{"formula": "Zr5H4S2", "sg": "I4/mmm", "xc": "r²SCAN", "net spin moment [μB per atom]": 0.00}
{"formula": "hexagonal close-packed Rh", "xc": "r²SCAN", "theoretical density [g/cm3]": 12.42, "energy above the lowest-energy combination of other phases [meV per atom]": 46, "cohesive energy [eV per atom]": 5.39, "density of states at the Fermi energy [per eV per atom]": 1.57, "measured": "Rh (Fm-3m): cohesive energy 5.77 eV per atom (heat of sublimation); Rh (cubic, Fm-3m): density 12.4 g/cm³"}